Calculations on Hf_1 on Mo(110) with transition-state theory on r²SCAN+rVV10 (remark: this method missed its lab check on barriers) yield a site-to-site jump frequency per path along the easiest direction at 25 °C of 1.1e+06 s⁻¹, a site-to-site jump frequency per path along the easiest direction at 100 °C of 1.8e+07 s⁻¹, a site-to-site jump frequency per path along the easiest direction at 250 °C of 4.4e+08 s⁻¹ and a site-to-site jump frequency per path along the easiest direction at 400 °C of 2.5e+09 s⁻¹.

Calculations on a Co monomer on bare MgO(100) with transition-state theory on PBEsol (remark: the same calculation in r2SCAN+rVV10 missed its lab check on barriers; the prefactor is assumed, and may be tenfold off) yield a site-to-site jump frequency per path along the easiest direction at 25 °C of 3700 s⁻¹, a site-to-site jump frequency per path along the easiest direction at 100 °C of 330000 s⁻¹, a site-to-site jump frequency per path along the easiest direction at 250 °C of 6e+07 s⁻¹ and a site-to-site jump frequency per path along the easiest direction at 400 °C of 1.1e+09 s⁻¹.

With transition-state theory on RPBE with r²SCAN+rVV10's prefactor, we obtain for a single W adatom on Zn(1 ML, pseudomorphic)/Cu(111) (remark: not checked against measurements; the adatom is metastable, as it's lower once it enters or rearranges the surface; functionals disagree on its spin; the added element's arrangement is assumed) a site-to-site jump frequency per path along the easiest direction at 25 °C of 72 s⁻¹, a site-to-site jump frequency per path along the easiest direction at 100 °C of 11000 s⁻¹, a site-to-site jump frequency per path along the easiest direction at 250 °C of 3.4e+06 s⁻¹ and a site-to-site jump frequency per path along the easiest direction at 400 °C of 8.1e+07 s⁻¹.

Calculations on a single Mo adatom on Co(0001) with 0.25 ML Zn substituted into the top layer with transition-state theory on RPBE (remark: not checked against measurements; the added element's arrangement is assumed) yield a site-to-site jump frequency per path along the easiest direction at 25 °C of 1.5e-06 s⁻¹, a site-to-site jump frequency per path along the easiest direction at 100 °C of 0.0092 s⁻¹, a site-to-site jump frequency per path along the easiest direction at 250 °C of 200 s⁻¹ and a site-to-site jump frequency per path along the easiest direction at 400 °C of 50000 s⁻¹.

Calculations on Ir_1 on Ta(110) with transition-state theory on RPBE with r²SCAN+rVV10's prefactor (remark: the same calculation in r2SCAN+rVV10 missed its lab check on barriers) yield a site-to-site jump frequency per path along the easiest direction at 25 °C of 0.28 s⁻¹, a site-to-site jump frequency per path along the easiest direction at 100 °C of 96 s⁻¹, a site-to-site jump frequency per path along the easiest direction at 250 °C of 75000 s⁻¹ and a site-to-site jump frequency per path along the easiest direction at 400 °C of 3e+06 s⁻¹.

Calculations on a single Ru adatom on Au(1 ML, pseudomorphic)/W(110) with transition-state theory on r²SCAN+rVV10 (remark: not checked against measurements; the added element's arrangement is assumed) yield a site-to-site jump frequency per path along the easiest direction at 25 °C of 64000 s⁻¹, a site-to-site jump frequency per path along the easiest direction at 100 °C of 2.1e+06 s⁻¹, a site-to-site jump frequency per path along the easiest direction at 250 °C of 1.2e+08 s⁻¹ and a site-to-site jump frequency per path along the easiest direction at 400 °C of 1.1e+09 s⁻¹.

With transition-state theory on PBEsol, we obtain for a single Rh adatom on Cu_1ML/Rh(111) (pseudomorphic) (remark: not checked against measurements; the added element's arrangement is assumed) a site-to-site jump frequency per path along the easiest direction at 25 °C of 4.8e+10 s⁻¹ and a site-to-site jump frequency per path along the easiest direction at 100 °C of 1.1e+11 s⁻¹.

Calculations on one Pt adatom on pseudomorphic 2 ML Pt/Ru(0001) with transition-state theory on r²SCAN+rVV10 (remark: not checked against measurements; the added element's arrangement is assumed) yield a site-to-site jump frequency per path along the easiest direction at 25 °C of 5.3e+07 s⁻¹, a site-to-site jump frequency per path along the easiest direction at 100 °C of 4.3e+08 s⁻¹, a site-to-site jump frequency per path along the easiest direction at 250 °C of 4.8e+09 s⁻¹ and a site-to-site jump frequency per path along the easiest direction at 400 °C of 1.8e+10 s⁻¹.

Calculations on a single F adatom on clean Si(100)-p(2×2) with buckled dimers with transition-state theory on PBEsol (remark: the same calculation in r2SCAN+rVV10 missed its lab check on barriers; the prefactor is assumed, and may be tenfold off) yield a site-to-site jump frequency per path along the easiest direction at 25 °C of 2.9e-11 s⁻¹, a site-to-site jump frequency per path along the easiest direction at 100 °C of 1.8e-06 s⁻¹, a site-to-site jump frequency per path along the easiest direction at 250 °C of 0.55 s⁻¹ and a site-to-site jump frequency per path along the easiest direction at 400 °C of 650 s⁻¹.

With transition-state theory on r²SCAN+rVV10 with rev-vdW-DF2's prefactor, we obtain for a single Si adatom on the adsorbate-free Ti-terminated TiN(111) face (remark: this method missed its lab check on barriers; the program warned about an electronic state; the slab's magnetism may be an artefact) a site-to-site jump frequency per path along the easiest direction at 25 °C of 2.8e+08 s⁻¹, a site-to-site jump frequency per path along the easiest direction at 100 °C of 1.9e+09 s⁻¹, a site-to-site jump frequency per path along the easiest direction at 250 °C of 1.8e+10 s⁻¹ and a site-to-site jump frequency per path along the easiest direction at 400 °C of 6e+10 s⁻¹.